Task: estimate the hybrid DFT (HSE06) result for LiCuIn<sub>2</sub>Se<sub>4</sub> (I-42m).
Answer: highest zone-centre vibration of the computed cell 349.2 cm⁻¹

Task: estimate the PET-OMAD-S (machine-learned potential) result for Ga<sub>2</sub>InNAs<sub>2</sub> (Imm2).
Answer: highest zone-centre vibration of the computed cell 576.5 cm⁻¹

Q: What does MACE-MPA-0 (machine-learned potential) give for TaMoRu2Au2 (Amm2, no. 38)?
A: The highest zone-centre vibration of the computed cell is 170.2 cm⁻¹.

Task: estimate the hybrid DFT (HSE06) result for Zn<sub>2</sub>SnSiAsP<sub>3</sub> (P1).
Answer: highest zone-centre vibration of the computed cell 466.2 cm⁻¹ and energy of mixing from Zn2SnSiAs4 and Zn2SnSiP4 in the I-4 structure 3.657 meV/atom

Task: estimate the PET-OMat-S (machine-learned potential) result for MnIr<sub>3</sub> (P4/mmm) (+2.25% biaxial strain in the (110) plane, other dimensions held) (remark: not the ground state).
Answer: highest zone-centre vibration of the computed cell 224.5 cm⁻¹, energy relative to the unstrained cell 25.84 meV/atom and mean in-plane stress, positive in tension 12.44 GPa

Q: What does DFT (r2SCAN) give for Ba<sub>2</sub>SeS<sub>2</sub> (Cmc2<sub>1</sub>)?
A: The highest zone-centre vibration of the computed cell is 315.0 cm⁻¹ and the energy of mixing from Ba2Se3 and Ba2S3 in the Cmc21 structure is 4.160 meV/atom.

Q: What does rev-vdW-DF2 give for KTlPdClBr<sub>3</sub> (Pm)?
A: The highest zone-centre vibration of the computed cell is 289.9 cm⁻¹.

Q: What does DFT (r2SCAN) give for Hf3Fe2CoPt6 (C2/m) (remark: doubtful: the result may have an error that comes from the set-up or the analysis)?
A: The highest zone-centre vibration of the computed cell is 209.2 cm⁻¹.

Q: What does PET-MAD-S 1.6 (machine-learned potential) give for Ru2B (Pnnm)?
A: The highest zone-centre vibration of the computed cell is 653.3 cm⁻¹.

Q: What does HSEsol give for ordered Si<sub>0.5</sub>Sn<sub>0.125</sub>Ge<sub>0.375</sub> (P1)?
A: The highest zone-centre vibration of the computed cell is 504.1 cm⁻¹ and the energy of mixing from SiGe and SiSn in the C2/c structure is 16.37 meV/atom.

Q: What does DFT-PBEsol give for Ca<sub>2</sub>SbN<sub>3</sub> (C2/c)?
A: The highest zone-centre vibration of the computed cell is 644.2 cm⁻¹.

Q: What does PET-OMat-S (machine-learned potential) give for Ni<sub>2</sub>Pt<sub>2</sub>Al (C2/m)?
A: The highest zone-centre vibration of the computed cell is 321.6 cm⁻¹ and the energy of mixing from Ni4Al and Pt4Al in the I4/m structure is -74.43 meV/atom.

Q: What does DFT (r2SCAN) give for Sr<sub>2</sub>ZnBi<sub>2</sub> (Cmc2<sub>1</sub>)?
A: The highest zone-centre vibration of the computed cell is 151.5 cm⁻¹.

Q: What does HSE03 give for CoCu<sub>2</sub>Ni (C2/m) (remark: doubtful: the run may have ended in a false, metastable or unconverged electronic or spin state)?
A: The highest zone-centre vibration of the computed cell is 268.6 cm⁻¹.

Task: estimate the DFT (r2SCAN) result for FeTaO<sub>4</sub> (I-4m2) (-3.6% biaxial strain in the (001) plane, other dimensions held).
Answer: highest zone-centre vibration of the computed cell 1061 cm⁻¹, energy relative to the unstrained cell 56.34 meV/atom and mean in-plane stress, positive in tension -22.12 GPa

Q: What does MACE-MPA-0 (machine-learned potential) give for Rb<sub>4</sub>TlBr<sub>5</sub> (I4)?
A: The highest zone-centre vibration of the computed cell is 84.85 cm⁻¹.

Task: estimate the DFT-PBEsol result for MgAl2O4 spinel (Fd-3m).
Answer: highest zone-centre vibration of the computed cell 746.0 cm⁻¹

Q: What does SevenNet-l3i5 (machine-learned potential) give for CoO (Cmc2<sub>1</sub>) (remark: doubtful: it relaxed to a cell whose proportions differ from the given one's by over 8%)?
A: The highest zone-centre vibration of the computed cell is 490.3 cm⁻¹.

Q: What does DFT-PBEsol give for CaFeOS (P21) (-2.4% biaxial strain in the (100) plane)?
A: The highest zone-centre vibration of the computed cell is 603.1 cm⁻¹, the largest spin moment on one atom is 2.720 μB, the energy relative to the unstrained cell is 8.419 meV/atom and the mean in-plane stress, positive in tension is -3.446 GPa.

Task: estimate the DFT (r2SCAN) result for In<sub>3</sub>GaS<sub>4</sub>Te<sub>2</sub> (P1).
Answer: highest zone-centre vibration of the computed cell 377.7 cm⁻¹ and energy of mixing from Ga2S2Te and In2S2Te in the Cc structure 3.913 meV/atom

Q: What does hybrid DFT (HSE06) give for FrCsKLaI<sub>6</sub> (F-43m)?
A: The highest zone-centre vibration of the computed cell is 140.3 cm⁻¹.

Task: estimate the DFT (LDA) result for Cs<sub>2</sub>Rb<sub>2</sub>TlBr<sub>5</sub> (C2).
Answer: highest zone-centre vibration of the computed cell 115.5 cm⁻¹

Task: estimate the DFT (r2SCAN) result for Cd<sub>2</sub>Hg<sub>2</sub>SSe<sub>3</sub> (Pm).
Answer: highest zone-centre vibration of the computed cell 262.3 cm⁻¹ and energy of mixing from Cd4SSe3 and Hg4SSe3 in the Pm structure 4.701 meV/atom

Q: What does r2SCAN+D3(BJ) give for CuAgS<sub>2</sub>C<sub>2</sub>O<sub>6</sub>F<sub>6</sub> (R3)?
A: The highest zone-centre vibration of the computed cell is 1192 cm⁻¹.